DFT results

Au2AgZn(110) (P4/mmm, no. 123), 6.3 Å film by HSE12s (remark: doubtful) => density of states within about 0.2 eV of the Fermi level 0.225 states/eV per atom
Zr3Au2Zn4(001) (C2/m, no. 12), 7.0 Å film by HSE => work function 4.07 eV
HfTi3C2N2 (R-3m, no. 166), neutral oxygen interstitial, 32-atom cell, from the pure elements by GAM (remark: doubtful: it includes the strain energy of another functional's geometry) => formation energy 2.43 eV
CuCoAs (P4/nmm, no. 129), neutral cobalt on the copper site, 24-atom cell by HSE => density of states within about 0.4 eV of the Fermi level 0.224 states/eV per atom, spin polarisation near the Fermi level 28.80 %, net spin moment of the cell 15.07 μB, largest spin moment on one atom 1.844 μB